Simulation summary

compound & space group & theory & result & observed \\
\hline
Al$_2$CaP$_2$ & R-3m & DFT-HSE06 & net magnetic moment 0.00 μB per atom & - \\
cubic PbCsCl$_3$ & - & r2SCAN+rVV10 & shear modulus 11 GPa; Young's modulus 29 GPa & shear modulus = 5.67 GPa (cubic perovskite, single crystal, 323 K, isotropic Hill average from single-crystal elastic constants, ultrasonic pulse) \\